| Crystal | System | Functional | Remark | Core-level C 1s binding-energy shift (relative to C bonded to H and 2 C in gaseous Hhfac) [eV] |
|---|---|---|---|---|
| hydroxylated monoclinic HfO2(-111), with 2.3 terminal OH, 2.3 bridging OH and 2.3 H2O per nm² | C atom (bonded to H and 2 C, and to Hf of the surface) of intact adsorbed hexafluoroacetylacetone (enol), coverage 0.76 per nm² | PBEsol ΔSCF on r2SCAN+rVV10 geometries | not checked against measurements; at best metastable, as a reacted form is lower; a bond of the surface opens | -2.68 |